CoSrGe2 [Cmcm, no. 63] was studied in r²SCAN, where its net magnetic moment equals 0.00 μB/atom. Within r²SCAN, Ga5Ni2Ti [I4/mmm, no. 139] is found to have a states at the Fermi level per eV per atom of its element (Ti 3d) of 0.52, a states at the Fermi level per eV per atom of its element (Ni 3d) of 0.45, a states at the Fermi level per eV per atom of its element (Ga 4s) of 0.024 and a states at the Fermi level per eV per atom of its element (Ga 4p) of 0.12. V2PuRbO8 [C2/m, no. 12] was studied in r²SCAN, where its magnetisation equals 0.16 T. Within r2SCAN+rVV10, Th2AsI2 [P-3m1] is found to have a plasma frequency of 3.06 eV, a rms Fermi velocity of 5.33 ×10⁵ m/s, a resistivity times mean free path of 30.6 ×10⁻¹⁶ Ω m², a lowest plasma frequency of 0.45 eV, a highest plasma frequency of 3.74 eV and a resistivity times mean free path along best axis of 20.6 ×10⁻¹⁶ Ω m². PuSrCl6 [R-3, no. 148] was studied in r2SCAN+U, where its formation energy equals -2.32 eV/atom. C15H14BrCuN3O2 [P-1, no. 2] was studied in r2SCAN+rVV10 shifted to the HSE06 gap, where its refractive index at 589 nm (at 33° from a) equals 1.62, its refractive index at 589 nm (at 32° from b) equals 1.73 and its refractive index at 589 nm (at 26° from c) equals 1.88. Within r²SCAN, CoMoTi4 [Cmmm, no. 65] is found to have a volume of 15.6 Å³/atom. Within HSE, TaEuBa2O6 [R-3, no. 148] is found to have a calculated least direct gap of 3.83 eV. Within r2SCAN+U, MnGdLiO3 [Cmcm, no. 63] is found to have a magnetisation of 0.32 T. Within r²SCAN, AlTh2H4 [I4/mcm, no. 140] is found to have a permittivity at 633 nm (ε1) of -5.0 and a permittivity at 633 nm (ε2) of 23. MgGeIrO6 [P-31c, no. 163] was studied in r2SCAN shifted to the HSE06 gap, where its calculated onset above band gap equals 0.08 eV, its onset of direct absorption at 10 per μm equals 1.82 eV, its direct absorption at 589 nm equals 31 per μm and its efficiency of an ideal solar cell 0.5 μm thick by direct absorption equals 28.3 %. Within r²SCAN, La3Rh3Sn [Cmcm] is found to have an electrons per atom (filled shells, La 5d) of 2.1, a band centre from the Fermi level (filled shells, La 5d) of -2.20 eV, an electrons per atom (filled shells, La 4f) of 0.2, a band centre from the Fermi level (filled shells, La 4f) of -1.81 eV, an electrons per atom (filled shells, Rh 4d) of 8.4 and a band centre from the Fermi level (filled shells, Rh 4d) of -2.32 eV.